DFT results

Calculations on CH(ads) on NiSi(111) with Ni/Si termination with rev-vdW-DF2 yield a net charge of the adsorbed species by Bader analysis of -1.69 e, a work function shift on adsorption at 1 adsorbate per 1.16 nm² of -0.14 eV and a largest harmonic frequency of the adsorbed species of 3003 cm^-1. Calculations on Co(CH3C(O)CHC(CH2)O)* → Co* + CH3C(O)CHC(CH2)O* on the Si-terminated CoSi2(111) surface with rev-vdW-DF2 (remark: this method puts whole depositions too far uphill) yield a ΔEr (each adsorbed species calculated separately) of -0.26 eV.